DFT results

At the HSE06 level, SnGePt2O8 (Immm) shows an E_form of -1.06 eV per atom.